VCrSe2 (P-4m2, #115) / LDA (remark: doubtful: it includes the strain energy of another functional's geometry) / formation energy per atom -0.5 eV/atom
ScNi2In (Fm-3m) / r2SCAN / formation energy per atom -0.5 eV/atom
In2GaAsSb2 (Imm2) / HSE06 (remark: doubtful: it includes the strain energy of another functional's geometry) / formation energy per atom -0.3 eV/atom
Ni3Ag (Pm-3m, #221) / rVV10 / formation energy per atom 0.2 eV/atom